crystal, symmetry, system, theory, remark, axial ⁶³Cu hyperfine coupling b (A∥ = a + 2b) [MHz]
alpha-quartz SiO2, P3221, "Al on Si's site next to interstitial Cu, charge -1, spin 1/2, about C2 symmetry, nucleus: Cu with 2 O at 2.07 Å and 1 Si at 2.30 Å, part of the defect and with the most spin", r²SCAN on HSE06 geometries, "transition-metal guests' couplings missed their lab check; this charge is never the stable one; the orbital term is left out, and may be large", 39.5